Computed values

r2SCAN+rVV10 gives cubic CdS(110)/hexagonal Ba₄Ta₂O₉(101̄0) a separation work of 0.656 J m-2, a shortest nearest-neighbour distance across the interface of 2.16 angstrom and an interface dipole potential of 1.90 eV. r2SCAN+rVV10 gives cubic SrO(100)/cubic Cu₂O(110) a separation work of 1.45 J m-2, a shortest nearest-neighbour distance across the interface of 1.84 angstrom and an interface dipole potential of -1.87 eV. r2SCAN+rVV10 gives hexagonal V₂GaC(0001)/tetragonal HgCdTe₂(100) [zincblende (110)] a shortest nearest-neighbour distance across the interface of 2.62 angstrom and an interface dipole potential of 0.566 eV. r2SCAN+rVV10 gives trigonal Ta₂C(0001)/tetragonal Cu₂ZnGeSe₄(101) a shortest nearest-neighbour distance across the interface of 2.56 angstrom and an interface dipole potential of 0.348 eV. r2SCAN+rVV10 predicts that tetragonal ZrS(001)/hexagonal BN(0001) has a shortest nearest-neighbour distance across the interface of 3.33 angstrom and an interface dipole potential of 0.241 eV. r2SCAN with HSE06 band edges predicts that amorphous ZrO₂ with a Ti₃Co metal gate (remark: a learned potential made the glass; doubtful) has a Φ_Bp of 4.21 eV. HSE06 + SOC gives the AlSb₀.₉₃₇₅P₀.₀₆₂₅–Ga₀.₆₈₇₅Al₀.₃₁₂₅Sb heterointerface on a (001) GaSb substrate an electron barrier from the first layer into the second layer of -0.145 eV, a hole barrier from the first layer into the second layer of -0.362 eV, a calculated band gap E_g of the first layer of 1.49 eV and a calculated band gap E_g of the second layer of 0.984 eV. r2SCAN+rVV10 with HSE06 band edges gives the cubic BaO(100)/cubic SrSe(100) heterojunction a hole barrier from the film into the substrate of -0.623 eV and an electron barrier from the substrate into the film of -0.337 eV. r2SCAN+rVV10 gives tetragonal IrO₂(101)/trigonal SrGeTeO₆(112̄0) (remark: this method failed a lab check: work of separation) a separation work of 1.64 J m-2. r2SCAN+rVV10 predicts that cubic LaRh₂(110)/monoclinic AlNbO₄(110) has a shortest nearest-neighbour distance across the interface of 2.16 angstrom and an interface dipole potential of -0.650 eV. r2SCAN+rVV10 with HSE06 band edges predicts that the orthorhombic Pb₂OClF(001)/tetragonal CuGaSe₂(101) heterojunction has a hole barrier from the film into the substrate of -1.75 eV and an electron barrier from the substrate into the film of 0.219 eV. r2SCAN+rVV10 gives tetragonal CuBSe₂(110)/rhombohedral RbTmS₂(101̄4) a separation work of 0.398 J m-2, a shortest nearest-neighbour distance across the interface of 1.84 angstrom and an interface dipole potential of 1.53 eV.